| formula | symmetry | case | functional | heat of formation [eV/atom] | measured |
|---|---|---|---|---|---|
| In2Mg2O5 | No. 15 | no spin | r²SCAN+U | -2.4 | - |
| LiAgF4 | C2/c | - | r2SCAN | -1.9 | - |
| gallium sesquioxide (Ga2O3) | No. 87 | - | r2SCAN | -1.9 | Ga2O3 (monoclinic, C2/m): formation enthalpy -1089.1 kJ/mol (298 K) |
| Cu3Ni3Te | No. 12 | - | r2SCAN | 0.0 | - |
| MgHfZn2 | Cmcm | - | r2SCAN | -0.2 | - |
| CrMoTi2 | No. 166 | - | r2SCAN | 0.0 | - |
| Fe2SiO5 | No. 141 | - | r2SCAN | -2.1 | - |
| Al2MnBe2Li2O7 | No. 156 | - | r²SCAN+U | -2.8 | - |
| Cu3Li7Na4SiTe9 | No. 20 | - | r2SCAN | -0.8 | - |
| Ga6Mn2P | No. 35 | - | r2SCAN | -0.2 | - |
| Ti2ZnBaN4 | No. 40 | - | r²SCAN+rVV10 | -1.3 | - |
| Sn3MnHf5 | No. 193 | - | r2SCAN | -0.3 | - |